Simulation summary

Compound & Space group & System & Functional & Remark & Result \\
\hline
Mg4Zn4TeSe7 & Pm & - & HSE06 & - & calculated band gap 2.83 eV \\
rhombohedral BiAlO$_3$ & - & indium substitutional on aluminum, 1 of 8 replaced & M08-HX & - & calculated widest gap near the Fermi level 7.026 eV; calculated gap between filled and empty levels 7.026 eV \\
HfN & P63/mmc & neutral N interstitial, 36-atom cell, N-rich & PET-MAD-S 1.6 (machine-learned potential) & - & formation energy 3.54 eV \\
Mg5In2Sn2 & C2/m & (001) surface, 12.4 Å film & r2SCAN+SOC & doubtful: it includes the strain energy of another functional's geometry & surface energy 0.60 J/m2 \\
LaAgZn$_2$ (110) surface & Fm$\bar{3}$m & 7.2-Å-thick slab & HSE06 & - & calculated band gap 0.00 eV \\
Zr$_6$RuTeSe & P$\bar{6}$ & - & r2SCAN & - & density 7.582 g/cm³; mean distance to the nearest neighbour 2.783 Å; lattice constant a 7.750 Å; lattice constant c 3.599 Å; mean distance from Te to its 9 nearest neighbours 3.021 Å; mean distance from Se to its 9 nearest neighbours 2.889 Å \\
Zr2S3Se & - & Cl substituting for S (site 1 of 3) in a sheet, 1 in 18 & r2SCAN+D3(BJ)-ATM & doubtful & work function 5.07 eV \\
Cu$_8$Sn (001) surface & I4/mmm & 3.7-Å-thick slab & PBEsol & - & surface energy 1.53 J/m2 \\